La3InC (Pm-3m), r2SCAN structure by PBEsol + Boltzmann transport with a constant relaxation time (remark: the same calculation in r2SCAN missed its lab check on Hall coefficients for a constant mean free path) → ordinary weak-field Hall coefficient at 295 K (negative if electron-like) 7.77 ×10⁻¹⁰ m³/C